First-principles data

* gas-phase dissociative electron attachment e⁻ + VCl3(NMe2) → VCl2(NMe2) + Cl⁻: B2GP-PLYP-D3(BJ)//ωB97X-D3(BJ) (remark: not checked against measurements; spin-contaminated) thermochemical threshold energy at 0 K -0.61 eV